compound & system & theory & remark & result \\
\hline
SiO$_{2}$(101) (α-cristobalite, 4.9 single silanols/nm²) & band of the Si-O stretch of O bonded to Ge and Si (mixed with the bend of OH bonded to Ge; Ge-O stretch of O bonded to Ge and Si; 2 modes per cell) at the reacting site before the step Ge-O-H* + HfCl4 → Ge-O-HfCl3* + HCl (earlier: GeCl4 binds at O-H and loses Cl as HCl, then H2O replaces the grafted group's Cl with OH, releasing HCl (three times)), cell area 1.6 nm² & r2SCAN+rVV10 & such values missed their lab check in r2SCAN+rVV10 & ω$_{harm}$ (lowest mode of the band) 1108 cm⁻¹; harmonic frequency ω of the band's highest-frequency mode 1139 cm⁻¹; harmonic IR band position for out-of-plane polarization 1132 cm⁻¹; harmonic IR band position for light polarized parallel to the surface 1114 cm⁻¹ \\
β-Si$_{3}$N$_{4}$(0001) with 6.0 NH$_{2}$/nm² and 6.0 NH/nm² & band of the rock of CH3 bonded to N (the highest in wavenumber of 3 such; 2 modes per cell) at the reacting site after the step N-H* + HfCp(NMe2)3 → N-Hf(C5H5)(NMe2)2* + HNMe2, cell area 1.5 nm² & r2SCAN+rVV10 & such values missed their lab check in r2SCAN+rVV10; the product may have lower forms & ω$_{harm}$ (lowest mode of the band) 1262 cm⁻¹; harmonic frequency ω of the band's highest-frequency mode 1267 cm⁻¹ \\
(NH$_{2}$ + H)/Si(100)-(2×1) with one pair on every dimer and all pairs oriented alike along the row & band of the skeletal bend at N bonded to two C and Hf (mixed with the skeletal bend at Hf bonded to five N; 3 modes per cell) at the reacting site after the step N-H* + Hf(NEtMe)4 → N-Hf(NEtMe)3* + HNEtMe, cell area 1.2 nm² & r2SCAN+rVV10 & the product may have lower forms & ω$_{harm}$ (lowest mode of the band) 413 cm⁻¹; harmonic frequency ω of the band's highest-frequency mode 438 cm⁻¹; harmonic IR band position for out-of-plane polarization 432 cm⁻¹; harmonic IR band position for light polarized parallel to the surface 426 cm⁻¹ \\
clean (110) surface of molybdenum & band of the antisymmetric C-H stretch of CH3 bonded to C (6 modes per cell) at the reacting site after the step SiH3(NiPr2) → SiH3* + NiPr2*, cell area 1.1 nm² & r2SCAN+rVV10 & such values missed their lab check in r2SCAN+rVV10; the product may have lower forms & ω$_{harm}$ (lowest mode of the band) 3090 cm⁻¹; harmonic frequency ω of the band's highest-frequency mode 3113 cm⁻¹ \\